Simulation summary

crystal & case & theory & remark & result \\
\hline
one W atom on free-standing monolayer 1H-MoS2 with one S vacancy in the upper face, at 4% biaxial tension & where it lands from above, in a periodic sheet of 80 atoms & r²SCAN+rVV10 & - & highest filled level relative to the vacuum (on the atom's side) -5.72 eV; lowest empty level relative to the vacuum (on the atom's side) -5.10 eV \\
c-elemental silicon & interstitial rhenium atom (Re$_{i}$), charge -1, spin 1, about Td symmetry, nucleus: Si with 4 Si at 2.36 Å, 6.08 Å from the atom with the most spin, mean of 24 alike & r²SCAN on HSE06 geometries & sensitive to the k-mesh & net spin on the atom (in its Voronoi cell) 0.006 electrons \\